Computed values

compound & space group & system & method & computed band gap E_g [eV] \\
\hline
CaMg₂P₂ & P3̄m1 & uniaxial strain ∥ [0001]: -2.4% & r2SCAN & 1.6 \\